With r2SCAN+rVV10//rev-vdW-DF2, we obtain for the splitting of CH2CNCH2* into CH2CN* and CH2* on the NiSi2(111) surface with silicon as the outermost layer (remark: the same calculation in rev-vdW-DF2 missed its lab check) a forward activation barrier from the adsorbed reactant of 1.00 eV.

With r2SCAN+rVV10, we obtain for a surface O atom (bonded to H and 2 Ru; donating an H bond to O; 0.5 Å above the adsorbate-free surface's top heavy atom) beside reacted MeSO3H (split into CH3O3S (on Ru) and H (on O)) on Ru(0001)-(2×2) with 0.25 ML of O in hcp sites (coverage 0.99 per nm²) (remark: other products may be lower) a bond length d(O-H) of 0.97 Å, a smallest bond length d(O–Ru) of 2.11 Å, a maximum O–Ru bond length of 2.14 Å and a d(H···O) of the donated H-bond of 1.89 Å.

Calculations on the mean spectrum of 8 random O atoms in amorphous InGaZnO4 with a low mass density of 4.75 g cm⁻³ (defect-free, quenched sample 3, 1 eV broadening, energy scale calibrated to ZnO's measured peak) with r2SCAN with a full core hole (remark: not checked against measurements; a learned potential made the glass) yield an oxygen K-shell absorption cross-section σ at the spectrum's only peak of 0.93 Mb.

With scalar-relativistic CCSD(T), we obtain for the Rb–Hf pair (neutral atoms, isolated) (lowest electronic state found, head-on collision, by centre-of-mass energy) (remark: not checked against measurements; lacks spin-orbit coupling, which matters here) a minimum internuclear distance at a collision energy of 1 eV of 2.548 Å, a minimum internuclear distance at a collision energy of 3 eV of 2.189 Å, a minimum internuclear distance at a collision energy of 10 eV of 1.829 Å, a minimum internuclear distance at a collision energy of 30 eV of 1.518 Å and a minimum internuclear distance at a collision energy of 100 eV of 1.195 Å.

With transition-state theory on RPBE//r2SCAN+rVV10, we obtain for the etch step (*Si)2SiF2 + HCl(g) → (*Si)SiClF2 + *SiH (HCl breaking the Si-Si back bond; once the site has reacted with 1 F2) on Si(111) surface with each topmost Si atom bonded to one F atom (1.15 nm² cell) (remark: r2SCAN+rVV10 missed its lab check on barriers; an adsorbed atom starts beneath the surface) a decadic logarithm of the barrier-crossing frequency per vacant site in s⁻¹ from the gas at 1 Torr and 25 °C of -30.3, a decadic logarithm of the barrier-crossing frequency per vacant site in s⁻¹ from the gas at 1 Torr and 250 °C of -16.2 and a decadic logarithm of the barrier-crossing frequency per vacant site in s⁻¹ from the gas at 1 Torr and 600 °C of -8.6.

Calculations on the reaction O-H* + MoCl5 → O-MoCl4* + HCl at a full inhibitor layer of bis(dimethylamino)dimethylsilane (bound by SiMe2(NMe2)2 + H* → SiC4H12N* + C2H7N; 2.1 per nm²), less one molecule per cell, on a-SiO2 with a surface OH coverage of 4.1 per nm² (1.45 nm² cell) with rev-vdW-DF2//r2SCAN+rVV10 (remark: not checked against measurements; one patch of a glass that a learned potential made; the reference layer relaxed to a lower form; the slab has a lower form) yield an apparent activation energy relative to the separated reactants of 0.23 eV, a transition-state energy relative to the adsorbed state of 0.91 eV, a ΔETS = ETS(with inhibitor) − ETS(without inhibitor), best site on each surface of 0.54 eV, an E(adsorbed products) − E(separated reactants) of -0.27 eV and an energy of the separated products relative to the separated reactants of 0.03 eV.

With HSE06, we obtain for a complex of Li at the Zn position and a Zn monovacancy (LiZn–VZn) in zincite (zinc oxide) (charge -2, spin 1/2, about C1 symmetry, nucleus: Zn with 4 O at 1.93 to 1.99 Å, 3.48 Å from the atom with the most spin) (remark: the isotropic part lacks core polarization) an isotropic hyperfine coupling constant of ⁶⁷Zn of -1.38 MHz and a b(⁶⁷Zn) (hyperfine convention A∥ = a + 2b) of 0.09 MHz.

With optB88-vdW//rev-vdW-DF2, we obtain for CCNC(ads) → C2(ads) + CN(ads) on mixed-terminated (Al/Co) CoAl(110) (remark: the same calculation in rev-vdW-DF2 missed its lab check) a forward activation barrier from the adsorbed reactant of 0.69 eV.